DFT-r2SCAN predicts that Ni$_4$AlGe$_3$ in No. 8 has a density ρ of 7.57 g/cm^3, an energy relative to competing phases of 51 meV atom⁻¹, a crystal binding energy relative to isolated atoms of 4.55 eV/atom and a total density of states (TDOS) at E$_F$ of 0.46 per eV per atom. DFT-r2SCAN gives Sc$_4$SiS$_3$ in No. 65 (no spin) a density ρ of 3.42 g/cm^3, a crystal binding energy relative to isolated atoms of 5.51 eV/atom and a total density of states (TDOS) at E$_F$ of 0.361 per eV per atom. DFT-r2SCAN gives Ba3Ru2O7 in I4/mmm a density ρ of 6.98 g/cm^3, an energy relative to competing phases of 10 meV atom⁻¹, a crystal binding energy relative to isolated atoms of 5.39 eV/atom and a total density of states (TDOS) at E$_F$ of 0.17 per eV per atom. DFT-r2SCAN gives BaAu in Pnma a density ρ of 8.29 g/cm^3, an energy relative to competing phases of -32 meV atom⁻¹, a crystal binding energy relative to isolated atoms of 3.52 eV/atom and a total density of states (TDOS) at E$_F$ of 0.64 per eV per atom. DFT-r2SCAN gives Sc$_4$AsS$_3$ in No. 139 a density ρ of 3.94 g/cm^3, an energy relative to competing phases of 9 meV atom⁻¹ and a total density of states (TDOS) at E$_F$ of 0.45 per eV per atom. r2SCAN+U gives Ba$_3$Ti$_3$O$_8$ in No. 2 a density ρ of 5.72 g/cm^3 and an energy relative to competing phases of 23 meV atom⁻¹. r2SCAN+U gives murdochite-type Ni$_6$MnO$_8$ a density ρ of 6.14 g/cm^3 and an energy relative to competing phases of 1 meV atom⁻¹. DFT-r2SCAN predicts that BaAg3Al2 in Cmcm has a density ρ of 6.36 g/cm^3, an energy relative to competing phases of -15 meV atom⁻¹, a crystal binding energy relative to isolated atoms of 3.26 eV/atom and a total density of states (TDOS) at E$_F$ of 0.45 per eV per atom. DFT-r2SCAN gives Ti$_4$Co$_4$Si$_7$ in No. 139 a density ρ of 5.50 g/cm^3, an energy relative to competing phases of -42 meV atom⁻¹, a crystal binding energy relative to isolated atoms of 5.39 eV/atom and a total density of states (TDOS) at E$_F$ of 0.42 per eV per atom. r2SCAN+rVV10 gives Si$_2$Se in No. 63 a density ρ of 3.27 g/cm^3, an energy relative to competing phases of 53 meV atom⁻¹ and a crystal binding energy relative to isolated atoms of 4.31 eV/atom. DFT-r2SCAN gives ScZr$_3$N in No. 221 a density ρ of 5.80 g/cm^3, an energy relative to competing phases of 105 meV atom⁻¹, a crystal binding energy relative to isolated atoms of 5.95 eV/atom and a total density of states (TDOS) at E$_F$ of 0.89 per eV per atom. r2SCAN+rVV10 predicts that CaSb$_2$Te$_4$ in No. 2 has a density ρ of 5.66 g/cm^3, an energy relative to competing phases of 33 meV atom⁻¹ and a crystal binding energy relative to isolated atoms of 3.15 eV/atom.